GaAs, complex of a Be atom occupying a Ga lattice site and a vacancy on the As sublattice (BeGa–VAs), charge -1, spin 1/2, about Cs symmetry, nucleus: As with 4 Ga at 2.44 to 2.49 Å, 2.49 Å from the atom with the most spin, mean of 2 alike by DD-PBE0 on HSE06 geometries (remark: this charge is never the stable one) => ⁷⁵As nuclear quadrupole coupling constant 27.5 MHz, net unpaired spin inside the atomic Voronoi polyhedron 0.058 electrons